| Compound | Space group | System | Functional | Remark | Isotropic ¹¹⁵In hyperfine coupling a [MHz] | Axial ¹¹⁵In hyperfine coupling b (A∥ = a + 2b) [MHz] |
|---|---|---|---|---|---|---|
| bixbyite In2O3 | Ia-3 | Ti on In's site next to a vacancy of In, charge -1, spin 1/2, on the In site with 6 O at a mean 2.18 Å and the In site with 6 O at a mean 2.19 Å, about C1 symmetry, nucleus: In with 6 O at 2.10 to 2.27 Å, 2.27 Å from the atom with the most spin | DD-PBE0 on HSE06 geometries | this charge is never the stable one; the isotropic part lacks core polarization | -118 | -1.30 |
| InGaZnO₄ | P2/m, no. 10 | gallium–zinc defect pair (GaZn–ZnGa), Ga and Zn ordered in rows, charge +1, spin 1/2, about C1 symmetry, nucleus: In with 6 O at 2.15 to 2.21 Å, 4.68 Å from the atom with the most spin | r2SCAN on HSE06 geometries | the isotropic part lacks core polarization | -22.4 | 0.57 |